{"compound": "Bi impurity at the Σ7 (321)[-111] symmetric tilt grain boundary of face-centered cubic Al", "system": "Al-site substitution at the loosest site, GB area per solute 1.19 nm²", "method": "DFT (r2SCAN)", "remark": "this method missed its lab check", "segregation energy from a substitutional site in bulk Al (negative if bound) [eV]": -1.29}